First-principles data

compound  space group  system  method  result
(001) GeSi₂ surface  #141  film thickness: 12.4 Å, termination: H  GGA-PBEsol  IP 4.80 eV
nickel pyrovanadate  #12  N_O defect (2-fold site), 1 of 21 replaced  r²SCAN  lattice parameter a 6.187 angstrom; unit-cell parameter b 8.515 angstrom; c-axis lattice parameter 4.919 angstrom; mean distance between the dopant and its 2 nearest neighbours 1.707 angstrom; relative change in mean atomic volume -0.612 %